Computed values

When As1 Ga23 N24 O24 Zn24 (Cm) is calculated with r2SCAN, the E_form is -1.05 eV atom⁻¹.

When Ge1 Sc1 (Cmcm) is calculated with PBEsol, the E_form is -0.91 eV atom⁻¹.